## PoSbBr (space group P3m1)
PET-MAD-S 1.6+D3(BJ) (machine-learned potential) results
remark: without LO-TO splitting
highest optical phonon frequency at Γ: 170 cm-1

## monoclinic Ni-Au-Ag compound Ni4Au2Ag3 (space group C2/m, monoclinic)
PBEsol+DMFT results
largest long-lived d-shell local moment in the paramagnetic state: 0.475 μB
max. instantaneous d moment: 1.009 μB
QP mass enhancement: 2.986

## cubic Cu-Ru-Fe-Al compound CuRuFeAl (space group F-43m, cubic)
PBEsol results
C12: 186.7 GPa
C44: 134.1 GPa
highest spin magnetic moment among all atomic sites: 2.341 μB
polycrystalline Poisson's ratio ν (Hill average): 0.392

## monoclinic Sn2H2Cl4 (space group P21/c, monoclinic)
rVV10 results
theoretical minimum direct energy gap: 2.787 eV

## Y2CoCrO6 (space group R-3)
r²SCAN-L results
net magnetic moment μ: 0.30 μB per atom

## rhombohedral Ba-Li-Bi compound BaLi4Bi2 (space group R-3m, rhombohedral)
HSE06 results
theoretical bandgap: 0.87 eV

## orthorhombic GeI3F (space group Pnma, orthorhombic), 4.5 GPa
SCAN+rVV10 results
theoretical minimum direct energy gap: 1.973 eV

## tetragonal Rb-Zn-Bi compound RbZnBi (space group P4/nmm, tetragonal)
PET-MAD-S 1.6 (machine-learned potential) results
VRH shear modulus G: 11.81 GPa
Young's modulus (Voigt–Reuss–Hill average): 29.35 GPa
C11: 39.96 GPa
C12: 10.30 GPa
C13: 12.38 GPa
C33: 24.59 GPa